Simulation summary

Calculations on BaSr3Pt4Ni4 (Pmm2) with DFT-r2SCAN yield an average distance from Ba to its 16 nearest neighbors of 3.226 Å.